GeHf6Sn2 in #189 was studied in r²SCAN, where its near-Fermi-level density of states (DOS, window half-width ≈ 0.2 eV) equals 0.334 states/eV per atom.

Ga3Mg3Pd2Pt in #189 was studied in GGA-PBEsol (remark: doubtful), where its near-Fermi-level density of states (DOS, window half-width ≈ 0.2 eV) equals 0.297 states/eV per atom.

Within HSE12, a (11-20)-oriented NbNi2TiZn2 surface in #164 (8.5 Å thick layer) is found to have a near-Fermi-level density of states (DOS, window half-width ≈ 0.2 eV) of 0.507 states/eV per atom.

a (0 1 0)-oriented CaMg5Pt6 surface in #65 (19.1 Å thick layer) was studied in HSE03, where its near-Fermi-level density of states (DOS, window half-width ≈ 0.2 eV) equals 0.263 states/eV per atom.

Within PBEsol+SOC, a thin (001)-oriented layer of Al2GeMn (~8 Å thick, indexed on the ordered crystal's axes, outermost Al replaced by Ga) is found to have a near-Fermi-level density of states (DOS, window half-width ≈ 0.2 eV) of 0.805 states/eV per atom, a maximum site-projected spin moment of 2.090 Bohr magnetons and a maximum absolute local orbital moment of 0.045 Bohr magnetons.

a (0 1 0)-oriented Cu2NiRh surface in #12 (6.4 Å thick layer) was studied in r²SCAN, where its near-Fermi-level density of states (DOS, window half-width ≈ 0.2 eV) equals 0.848 states/eV per atom, its near-E_F spin polarization equals -57.36 % and its maximum site-projected spin moment equals 1.009 Bohr magnetons.

Ir3Ru in #166 was studied in r2SCAN-L, where its near-Fermi-level density of states (DOS, window half-width ≈ 0.2 eV) equals 0.941 states/eV per atom and its average electron speed at the Fermi level equals 6.351 10⁵ m/s.

A thin (101)-oriented layer of BaIn3Sr2 (roughly 8 Å in thickness, corresponding to a {310} face of the cubic parent) was studied in r²SCAN, where its near-Fermi-level density of states (DOS, window half-width ≈ 0.2 eV) equals 0.604 states/eV per atom.